Computed values

With DD-r2SCAN, we obtain for Al incorporated on the Ga sublattice complexed with a Ga-site vacancy (Al_{Ga}–V_{Ga}) in monoclinic ZnGaInO4 [No. 10] (cation-ordered cell, M = 0 μB at charge -1, M = 1 μB at charge -2, metastable structure in charge state -1) (remark: one charge is never the lowest (negative U); a lower electronic state was found; such values missed their lab check) a relaxation energy in charge state -1, from the equilibrium geometry of charge state -2 of 0.55 eV, a HR factor, q = -1, starting at the q = -2 geometry of 14, an effective phonon energy ħΩ in charge state -1, along the -1/-2 configuration coordinate of 28 meV, a relaxation energy in charge state -2, from the equilibrium geometry of charge state -1 of 0.61 eV, a HR factor, q = -2, starting at the q = -1 geometry of 16 and an effective phonon energy ħΩ in charge state -2, along the -1/-2 configuration coordinate of 30 meV.

With DFT-r2SCAN, we obtain for the polar Pca2₁ phase of Hf0.5Zr0.5O2 with 6.25 cat.% Al and 6.25 cat.% P (at zero stress, single quasirandom Hf14Zr14Al2P2O64 supercell without domain walls, tensor axes: 1 long axis, 3 along P (P = 0 in fluorite)) (remark: not checked against measurements; uncertain, as one strain is very soft) a d31 of -10.5 pm/V, a d32 of -4.1 pm/V, a d15 of -10.9 pm/V and a d24 of 5.4 pm/V.

Calculations on B incorporated on the Si sublattice complexed with H in an interstitial position (B_{Si}–H_{i}) in β-SiC (3C polytype, defect charge 0, C_3v-symmetric configuration) with PBEsol at r2SCAN's lattice yield a H–C bond length at the defect of 1.101 angstrom and a B–H bond length at the defect of 1.548 angstrom.

Calculations on Si on In's site next to interstitial H in zinc-blende InP [F-43m] (charge +1, spin 1/2, about C3v symmetry, nucleus: In with 4 P at 2.55 to 2.56 Å, 6.23 Å from the atom with the most spin, mean of 3 alike) with r2SCAN on HSE06 geometries (remark: this charge is never the stable one) yield a Voronoi spin population of the atom of 0.004 electrons.

Calculations on an O atom (bonded to 1 In, 1 Ga and 1 Zn; 3.76 Å from the defect) at interstitial H (charge +1; as a hydroxyl; nearest metals Ga at 2.4 Å, Zn at 2.6 Å, In at 3.0 Å, Ga at 3.1 Å and Zn at 3.3 Å) in amorphous mixed oxide of indium, gallium and zinc in the atomic proportions 1:3:2 with DFT-r2SCAN (remark: such values missed their lab check; a learned potential made the glass) yield a ¹⁷O C_Q of 5.93 MHz and an asymmetry parameter of the nuclear quadrupole interaction of 0.45.

Calculations on an O atom (bonded to 4 In; 3.26 Å from the defect) at interstitial H (charge -1; as a hydroxyl; nearest metals In at 2.5 Å, In at 2.7 Å, In at 2.9 Å, In at 2.9 Å and In at 3.1 Å) in In2O3 in the amorphous phase with DFT-r2SCAN (remark: such values missed their lab check; a learned potential made the glass; the structure isn't a minimum in HSE06; it may ionize in a larger cell; metals trap two of the electrons, and in HSE06 such forms are almost never as stable as charge +1) yield a ¹⁷O C_Q of -3.20 MHz and an asymmetry parameter of the nuclear quadrupole interaction of 0.76.

Calculations on Sn on Si's site next to Te on Si's site in diamond cubic Si [Fd-3m] (charge +1, spin 1/2, about C3v symmetry, nucleus: Si with 4 Si at 2.35 to 2.36 Å, 4.49 Å from the atom with the most spin, mean of 3 alike) with PBEsol on HSE06 geometries (remark: probably depends on the cell's size; the isotropic part lacks core polarization) yield a ²⁹Si a_iso of -16.3 MHz and a ²⁹Si dipolar hyperfine coupling T (A∥ = a_iso + 2T) of -0.07 MHz.

Calculations on an O atom (bonded to 1 In and 2 Ga; 4.00 Å from the defect) at interstitial H (charge +1; as a hydroxyl; nearest metals Ga at 2.5 Å, In at 2.6 Å, Ga at 2.6 Å, Ga at 2.7 Å and In at 2.8 Å) in amorphous In-Ga oxide (In:Ga = 1:1) with HSE06 on r2SCAN geometries (remark: such values missed their lab check; a learned potential made the glass; includes a lasting rearrangement of the glass) yield a ¹⁷O C_Q of 5.61 MHz.